## SrHgPaCl6 (P-31c, trigonal)
r2SCAN+rVV10 results
formation energy: -2.1 eV per atom

## KBaI2Br (Cmcm, orthorhombic)
r2SCAN+rVV10 results
formation energy: -2.0 eV per atom

## Ba4Zn3Ga (Pmm2)
r2SCAN meta-GGA results
formation energy: -0.3 eV per atom

## CuFe3Cr8S16 (R3m, rhombohedral)
r2SCAN meta-GGA results
formation energy: -0.9 eV per atom

## Ra2CuScO4 (P4/mmm)
r2SCAN meta-GGA results
formation energy: -2.7 eV per atom

## CrP2O6 (C2/c, monoclinic)
r2SCAN+U results
formation energy: -2.3 eV per atom

## Li2Si (R-3m, rhombohedral)
r2SCAN meta-GGA results
formation energy: -0.2 eV per atom

## Ba4SrCl10 (I4/m)
r2SCAN+rVV10 results
formation energy: -3.0 eV per atom